DFT results

- Ga4P2NAs (Ima2): DFT (PBEsol) ρ 4.907 g/cm^3, average nearest-neighbor distance 2.165 Å, a-axis length 7.427 Å, lattice parameter b 7.436 Å, unit-cell parameter c 10.53 Å, average distance from P to its 4 nearest neighbors 2.345 Å
- Li2FeCoO4(010) surface (C2/m, No. 12), 4.2 Å film: DFT (PBEsol) average nearest-neighbor distance 1.868 Å, separation of the film's two opposite outermost atomic planes 2.790 Å, minimum atomic pair distance r_min 1.808 Å